r²SCAN+rVV10 run on monoclinic Nb2S2Se4Ta (space group Cm, no. 8) finished: magnetic moment = 0.00 μB per atom
r²SCAN+rVV10 run on Na2(NH3)H2 (space group Cm) finished: formation energy = -0.27 eV per atom
r2SCAN run on Mg3Au13 (space group P4mm) finished: reflectance (450 nm) = 50 %, reflectance (550 nm) = 65 %, reflectance (633 nm) = 83 %, reflectance (650 nm) = 85 %
r2SCAN run on rhombohedral cobalt palladium silicide CoPdSi4 (space group R-3m, no. 166) finished: theoretical band gap = 0.00 eV
r²SCAN+rVV10 run on orthorhombic As2Ca5Ge2 (space group Cmce, no. 64) finished: quadrupole coupling size (As) = 11.1 MHz, highest NQR line (As) = 5.81 MHz
r2SCAN run on FeRh4Zn2Ga (space group P4/mmm) finished: permittivity at 633 nm (ε1) = 2.2, permittivity at 633 nm (ε2) = 24
r²SCAN+rVV10 run on monoclinic HgRbSiTe3 (space group C2/m, no. 12) finished: electrons per atom (filled shells, Rb 4p) = 6.0, band centre from the valence band top (filled shells, Rb 4p) = -11.33 eV, electrons per atom (filled shells, Hg 5d) = 9.9, band centre from the valence band top (filled shells, Hg 5d) = -7.11 eV, electrons per atom (filled shells, Si 3p) = 2.6, electrons per atom (filled shells, Te 5s) = 1.8
r²SCAN+rVV10 run on RaLaCuS3 (space group Cmcm) finished: energy above hull = 0.0 meV/atom, cohesive energy = 5.17 eV/atom, density = 5.66 g/cm³, formation energy with spin-orbit coupling = -1.958 eV/atom
r²SCAN+rVV10 run on rhombohedral rubidium holmium thulium selenide Rb4HoTm3Se8 (space group R-3m, no. 166) finished: nearest neighbours (Tm–Se) = 2.84 Å, nearest neighbours (Ho–Se) = 2.86 Å, nearest neighbours (Rb–Se) = 3.38 Å
r2SCAN run on Ag7PSe6 (space group P213) finished: mean Bader basin volume (Ag) = 20.8 Å³, mean Bader basin volume (P) = 14.7 Å³, mean Bader basin volume (Se) = 26.3 Å³
r2SCAN run on orthorhombic lanthanum rhodium germanide La4Rh3Ge (space group Pmm2, no. 25) finished: interband ε2 (3 eV) = 16, interband ε2 (5 eV) = 7.6
r²SCAN+rVV10 run on triclinic Co(C4H6N8)(N3)2 (space group P-1, no. 2) finished: elastic constant (C44) = 36.1 GPa, elastic constant (C55) = 7.5 GPa, elastic constant (C66) = 7.1 GPa, elastic constant (C14) = -3.1 GPa, elastic constant (C15) = -9.0 GPa, elastic constant (C16) = -8.1 GPa
r2SCAN run on Ni8SbAs2 (space group C2/m) finished: interband ε2 (0.5 eV) = 65, interband ε2 (0.75 eV) = 43, interband ε2 (1 eV) = 39, interband ε2 (1.25 eV) = 34, interband ε2 (1.5 eV) = 28, interband ε2 (2 eV) = 19
r²SCAN+rVV10 run on monoclinic silver mercury chloride Ag3Hg2Cl8 (space group C2/m, no. 12) finished: volume = 25.0 Å³ per atom
r²SCAN+rVV10 run on triclinic C26H18I2N2Pd (space group P-1, no. 2) finished: mean Bader basin volume (N) = 11.6 Å³, mean Bader basin volume (H) = 6.4 Å³, mean Bader basin volume (Pd) = 17.7 Å³, mean Bader basin volume (C) = 10.6 Å³, mean Bader basin volume (I) = 49.4 Å³
r2SCAN run on tetragonal LuCoGa5 intermetallic (space group P4/mmm, no. 123) finished: states at the Fermi level per eV per atom of its element (Lu 5d) = 0.28, states at the Fermi level per eV per atom of its element (Lu 4f) = 0.004, states at the Fermi level per eV per atom of its element (Co 3d) = 0.51, states at the Fermi level per eV per atom of its element (Ga 4s) = 0.029, states at the Fermi level per eV per atom of its element (Ga 4p) = 0.16